Computed values

PBEsol gives cleavage through a sheet of Hf on Co sites in the (0001) plane of Co [P63/mmc] (4.78 Hf per nm² or 1 per 4 primitive cells of the plane, neutral cell, cut between atomic planes 1.98 Å apart) a normal traction Tn at rigid opening δ = 0.25 Å of 25.8 GPa, a normal traction Tn at rigid opening δ = 0.45 Å of 32.7 GPa, a normal traction Tn at rigid opening δ = 0.56 Å of 33.5 GPa, a normal traction Tn at rigid opening δ = 0.65 Å of 33.0 GPa, a normal traction Tn at rigid opening δ = 0.9 Å of 29.0 GPa and a normal traction Tn at rigid opening δ = 1.4 Å of 18.4 GPa.
r²SCAN with semicore states predicts that an O atom (bonded to 3 Ga at 1.87 to 1.91 Å) in amorphous GaZnO_x (Ga/Zn = 5/1) (no defects, quench #4) (remark: such values missed their lab check; a learned potential made the glass) has an electric quadrupole coupling constant C_Q of the O-17 nucleus of 5.67 MHz.
PBEsol on HSE06 geometries predicts that F on O's site next to a vacancy of O in hexagonal La2O3 [P-3m1] (charge -1, spin 1, on the O site with 6 La at a mean 2.73 Å and the O site with 4 La at a mean 2.39 Å, about Cs symmetry, nucleus: La with 6 O at 2.38 to 2.85 Å, 3.68 Å from the atom with the most spin) (remark: hardly checked against measurements for such a metal; the orbital term is left out, and may be large; the isotropic part lacks core polarization) has an isotropic part of the ¹³⁹La hyperfine tensor of 29.4 MHz and an anisotropic ¹³⁹La hyperfine coupling constant b (A∥ = a + 2b) of 3.74 MHz.
transition-state theory on r²SCAN+rVV10 predicts that the reaction Si-H + H2 → Si-H + H2 of one molecule with one Si-H bond in silicon-rich hydrogenated amorphous silicon nitride (SiN:H) with 13% H (modelled as Si52N56H16) (at one 1.5 Å bond picked for a low transition state, with the attacked Si bonded to 1 H, 1 N and 2 Si, and the leaving H to 1 Si) (remark: not checked against measurements; the glass is a bond-switching model; a higher saddle may lie on the way; no tunnelling or back reaction) has a log₁₀ A (pre-exponential factor A in s⁻¹, with zero-point correction, 900 °C) of 13.3.
PBEsol predicts that the P21/c monoclinic phase of ZrO₂ with Al dopants on 3.12% of cation sites and V co-dopants on 3.12% (σ = 0, single SQS configuration, Zr₃₀AlVO₆₄) (remark: not checked against measurements) has an energy referenced to the polar Pca21 structure of -51.0 meV per formula unit.
rev-vdW-DF2 predicts that Co(TMEDA)Cl₂* + SiCl₃* → Co(TMEDA)Cl* + SiCl₄* on Si-terminated CoSi₂(111) (tmeda: tetramethylethylenediamine) (remark: this method puts whole depositions too far uphill) has a reaction energy for separately adsorbed reactants and products of 0.29 eV.
r2SCAN predicts that In diffusion in bulk hcp Ru (remark: this method missed its lab check) has a ΔE_sub of In relative to the most stable In state there of 0.00 eV and an energy of the In_Ru–V_Ru pair relative to the most stable In state there of 2.29 eV.
transition-state theory on RPBE with r²SCAN+rVV10's prefactor predicts that a single Au atom adsorbed at the B step edge (triangular microfacet) of Ir(111) (remark: the same calculation in r2SCAN+rVV10 missed its lab check on barriers) has an adatom jump rate per path on the terrace at 25 °C of 6.1e+09 s⁻¹, an adatom jump rate per path on the terrace at 100 °C of 1.8e+10 s⁻¹ and an adatom jump rate per path on the terrace at 250 °C of 6e+10 s⁻¹.
r²SCAN+rVV10 predicts that the band of the Si-O stretch of OH bonded to Hf and Si (one mode per cell) at the reacting site after the step O-HfCl2(OH)* + H2O → O-HfCl(OH)2* + HCl (earlier: HfCl4 binds at O-H and loses Cl as HCl, then H2O replaces the grafted group's Cl with OH, releasing HCl) on α-cristobalite SiO₂(101) with a single-silanol density of 4.9 nm⁻² (simulation cell of 1.6 nm²) (remark: not checked against measurements; the product may have lower forms) has an absolute IR intensity A per cell (E-field perpendicular to the surface) of 19 km/mol.
RPBE on rescaled r²SCAN geometries gives a pair of substitutional vanadium (replacing copper) and interstitial oxygen atoms in Cu [#225] (108-atom host supercell) (remark: not checked against measurements) an Eb of the most stable configuration found (Eb > 0 for attraction) of 1.065 eV.
r²SCAN on HSE06 geometries gives tantalum at a substitutional site in diamond-cubic Ge (at the measured lattice, charge -1, spin 1, about Td symmetry, nucleus: Ge with 4 Ge at 2.44 to 2.45 Å, 6.19 Å from the atom with the most spin, mean of 12 alike) a Voronoi atomic spin population ρ of 0.005 electrons.
HSE06 gives Hf on Zr's site next to interstitial O in monoclinic ZrO2 [P21/c] (charge -1, spin 1/2, about C1 symmetry, nucleus: O with 1 Hf at 2.05 Å and 2 Zr at 2.07 to 2.12 Å, 4.48 Å from the atom with the most spin) (remark: this charge is never the stable one) a ¹⁷O A_iso of -5.20 MHz, a ¹⁷O dipolar hyperfine coupling T (A∥ = a_iso + 2T) of -3.03 MHz, a ¹⁷O NQCC of -0.87 MHz, an asymmetry of the EFG tensor of 0.54, a Voronoi atomic spin population ρ of 0.017 electrons and a net s-electron spin within the atom's projector augmented-wave sphere of 0.001 electrons.
r2SCAN gives bismuth diffusing by the vacancy mechanism in Nb₄N₃ [#139] (Nb sublattice, paired with V_Nb, rich limits at the elemental references or the onset of spontaneous vacancy formation, other compounds not considered) (remark: this method missed its lab check; diffusion in real samples may be far faster) a Q with thermal equilibrium vacancies (Nb-rich limit) of 4.79 eV and a Q with thermal equilibrium vacancies (N-rich limit) of 3.17 eV.
HSE06 on r²SCAN geometries predicts that an O atom (bonded to 4 In; 3.08 Å from the defect) at an O vacancy holding one H (charge -1; as H on metal; the missing O was bonded to 2 In and 1 Ga; nearest metals In at 1.6 Å, In at 2.1 Å, Ga at 2.4 Å, Zn at 3.6 Å and In at 3.9 Å) in amorphous In-Ga-Zn oxide (In:Ga:Zn = 10:1:1) (remark: such values missed their lab check; a learned potential made the glass; it may ionize in a larger cell; metals trap two of the electrons, and in HSE06 such forms are almost never as stable as charge +1) has an electric quadrupole coupling constant C_Q of the O-17 nucleus of -3.13 MHz.
ωB97X-D3(BJ) predicts that the protolytic elimination of CH₃CHCH₂ from Mo(CH₂CHCH₂)₄ + HCOOH to form Mo(CH₂CHCH₂)₃(HCOO) in the gas phase has a ΔS_rxn at 298 K and 1 bar of 30.8 J/(mol K) and a zero-point energy correction to the reaction enthalpy of -5.8 kJ/mol.
r2SCAN predicts that an O atom (bonded to 1 In, 1 Ga and 1 Zn; 2.95 Å from the defect) at an O vacancy holding one H (charge -1; as H on metal; the missing O was bonded to 2 Ga and 1 Zn; nearest metals Ga at 1.5 Å, Ga at 1.5 Å, Zn at 2.0 Å, Zn at 3.8 Å and In at 3.8 Å) in am-InGaZnO₄ (remark: such values missed their lab check; a learned potential made the glass; metals trap two of the electrons, and in HSE06 such forms are almost never as stable as charge +1) has an electric quadrupole coupling constant C_Q of the O-17 nucleus of 5.33 MHz and an asymmetry ηQ of the quadrupole coupling tensor of 0.11.
HSE06 gives Sn on Sb's site in stibnite Sb2S3 [Pnma] (on the 4c site with 5 S neighbours at a mean 2.70 Å) a shortest Sn–S bond length, q = +1 of 2.39 Å, a distance of the Sn atom from the lattice site, charge +1 of 0.55 Å, a shortest Sn–S bond length, q = -1 of 2.61 Å and a distance of the Sn atom from the lattice site, charge -1 of 0.22 Å.
rev-vdW-DF2 predicts that the elementary step SiH(CH₃)₃* + * → SiH(CH₃)₂* + CH₃* on Pt(111) (remark: it probably has a faster way to split) has a length of the breaking Si-C bond in the transition state of 2.75 Å, an imaginary frequency of the transition state (magnitude, rigid slab) of 81 cm⁻¹, a net QTAIM charge on the adsorbate in the transition state of 0.44 e and a ΔE_ZPE‡ for the forward reaction of -0.01 eV.
r²SCAN+rVV10 gives the reaction CoCp(CO)2 → Co(C5H5)(CO)* + CO* (dissociative adsorption) on clean TiN(100) (surface supercell of 1.16 nm²) (remark: its electronic state is in doubt) a zero-point vibrational energy (ZPVE) correction to the barrier height, measured from the adsorbed state of -0.03 eV and a change in the pre-reaction adsorption energy on including ZPE of -0.02 eV.
HSE06 predicts that S on C's site next to vanadium (V, which isn't a vacancy) on Si's site in 4H-SiC [P63mc] (4H polytype, charge +2, spin 1/2, on the quasi-cubic site of C and the quasi-cubic site of Si, about Cs symmetry, nucleus: V with 4 C at 1.88 to 2.33 Å, 1 S at 2.38 Å and 1 Si at 2.61 Å, part of the defect and with the most spin) (remark: not checked against measurements) has a ⁵¹V nuclear quadrupole coupling constant (NQCC) of 7.06 MHz and an asymmetry of the EFG tensor of 0.87.
DD-r²SCAN predicts that the nitrogen–phosphorus complex (N(O)–P(Si)) in ZrSiO₄ [#141] (ground-state configuration in each charge state) (remark: the supercell may bias an open shell's anisotropy; not checked against measurements) has a minimum principal component of the elastic dipole tensor, charge state +1, Fermi level at the valence band maximum (positive for expansion) of -2.4 eV, an elastic dipole tensor, middle principal component, q = +1, EF at VBM, positive if the defect expands the lattice of 0.0 eV and a maximum principal elastic dipole, charge +1, EF − E_VBM = 0 (positive for expansion) of 3.6 eV.
transition-state theory with Eckart tunneling on PW6B95-D3(BJ)//ωB97X-D3(BJ) gives the gas-phase abstraction MoH2(EtCp)2 + OH → MoH2(cyclo[C(CH2CH2)CHCHCHCH])(EtCp) + H2O (remark: not checked against measurements) a log₁₀[k∞(100 °C)/(cm³ molec⁻¹ s⁻¹)] of -12.1, a log₁₀[k∞(200 °C)/(cm³ molec⁻¹ s⁻¹)] of -12.2, a log₁₀[k∞(300 °C)/(cm³ molec⁻¹ s⁻¹)] of -12.2 and a log₁₀[k∞(400 °C)/(cm³ molec⁻¹ s⁻¹)] of -12.2.
optB88-vdW//rev-vdW-DF2 gives MoH2(EtCp)2 adsorbed on Mo(110) precovered with 9.1 O per nm² (A = 1.75 nm²) (remark: the same calculation in rev-vdW-DF2 missed its lab check on clean surfaces; an adsorbate's ring lies on the surface, and has nearly left its metal) an Ead (negative = bound) of -3.38 eV.
r²SCAN on r²SCAN+rVV10 geometries gives a surface Si atom (bonded to F and 2 Si, and to F of the adsorbate; 1.5 Å below the adsorbate-free surface's top heavy atom) beside reacted NF3 (split into N (on Si) and 3 × F (on Si)) on Si(100)-(2×1) with two F atoms per dimer, one at each end (surface coverage 0.85 nm⁻²) (remark: other products may be lower) a Bader effective charge of silicon in the ground state of 1.53 e and a Bader charge on Si in the core-hole state, including the charge of the hole of 0.91 e.
r2SCAN predicts that the phosphorus–oxygen complex (P(Si)–Oᵢ) in β-Si₃N₄ (net spin moment: 1 μB for charge -2, 0 μB for charge -3, metastable defect configuration for charge -3) (remark: one charge is never the lowest (negative U); such values missed their lab check) has a relaxation energy in charge state -2, from the equilibrium geometry of charge state -3 of 1.66 eV and a relaxation energy in charge state -3, from the equilibrium geometry of charge state -2 of 2.19 eV.
HSE06 on r²SCAN geometries gives an O atom (bonded to 4 In; 2.73 Å from the defect) at an O vacancy (charge +2; the missing O was bonded to 4 In; nearest metals In at 2.4 Å, In at 2.4 Å, In at 2.5 Å, In at 2.6 Å and Zn at 3.7 Å) in amorphous In-Zn oxide (In:Zn = 5:1) (remark: such values missed their lab check; a learned potential made the glass) an electric quadrupole coupling constant C_Q of the O-17 nucleus of -2.46 MHz.
LAK on r²SCAN geometries predicts that a Ga atom (bonded to 4 O; 3.22 Å from the defect) at interstitial H (charge -1; as H on metal; nearest metals In at 1.8 Å, In at 2.2 Å, In at 2.5 Å, Ga at 3.0 Å and Ga at 3.2 Å) in amorphous InGaO_x (In/Ga = 1/1) (remark: such values missed their lab check; a learned potential made the glass; usually not the lowest form at this charge; the sign means little, as η is near 1) has a ⁷¹Ga QCC (C_Q) of 14.0 MHz.
PBEsol gives Y at Hf's lattice site in an m-HfO₂(010) stack between Mo(110) electrodes (mixed Mo/O site (1 Mo, 5 O), 2.6 Å from the electrode's outermost plane at interface 1, 9.4×10¹³ cm⁻²) (remark: one site in one model; only its sign was checked against measurements) an electron barrier shift (positive for an increase in effective work function) of 0.08 eV.
LDA on r²SCAN+rVV10 geometries predicts that a free-standing α-PbO₂-type (Pbcn) TiO₂(001) slab with 2 cation layers (indexed with a = 4.5 Å, b = 5.5 Å, c = 4.9 Å, no adsorbates) (remark: not checked against measurements; the film left that phase as it relaxed, and what it became depends on the search; these methods wrongly put other TiO2 phases below rutile) has an energy with the rutile-structured bulk (P42/mnm) taken as zero of 791.4 meV per cation.
r²SCAN+rVV10 gives a C atom (in C5H7O2; bonded to H and 2 C) of reacted acetylacetone (enol) (split into C5H7O2 (on Zn) and H (on O)) on hydroxylated wurtzite ZnO(10-10) bearing terminal OH, bridging OH and H₂O at 3.0, 3.0 and 3.0 per nm² respectively (surface coverage 0.75 nm⁻²) (remark: other products may be lower) an internuclear distance of the carbon-hydrogen bond of 1.08 Å, a C-C bond length (min) of 1.40 Å, a longest C–C bond length of 1.41 Å and a Δz above the uppermost heavy atom of the adsorbate-free surface of 1.9 Å.
r²SCAN with semicore states gives an O atom (bonded to 1 In and 2 Ga at 1.81 to 2.12 Å) in amorphous In-Ga-Zn-O (In:Ga:Zn = 2:3:1) (no defects, quench #4) (remark: such values missed their lab check; a learned potential made the glass) an electric quadrupole coupling constant C_Q of the O-17 nucleus of 4.72 MHz.
DD-r²SCAN + one-dimensional multiphonon theory with HSE06 coupling gives hydrogen in an interstitial position in rock-salt MgO (total magnetic moment 1 μB for q = 0 and 0 μB for q = -1) (remark: one charge is never the lowest (negative U); such values missed their lab check badly, and real capture can be far faster) a direct nonradiative multiphonon electron capture cross section at T = 300 K, initial charge state 0 of 4e-15 cm².